baddeleyite (ZrO2), N_O–C_O center, charge 0, spin 1/2, on the O site with 4 Zr at a mean 2.21 Å and the O site with 3 Zr at a mean 2.09 Å, about C1 symmetry, nucleus: Zr with 5 O at 2.03 to 2.46 Å, 1 C at 2.13 Å and 1 N at 2.15 Å, 2.15 Å from the atom with the most spin by DD-PBE0 on HSE06 geometries (remark: this charge is never the stable one) -> ⁹¹Zr quadrupole coupling constant CQ -56.9 MHz, net unpaired spin inside the atomic Voronoi polyhedron 0.014 electrons
ZrHfO4 [Pc, No. 7], La_Hf, polar orthorhombic phase, Hf and Zr in alternate (001) planes, charge +2, spin 3/2, about C1 symmetry, nucleus: Zr with 7 O at 2.03 to 2.28 Å, 8.26 Å from the atom with the most spin by PBEsol on HSE06 geometries (remark: a lower, rearranged state exists; the defect's images may have set the spin's place) -> ⁹¹Zr quadrupole coupling constant CQ 22.5 MHz, net unpaired spin inside the atomic Voronoi polyhedron 0.008 electrons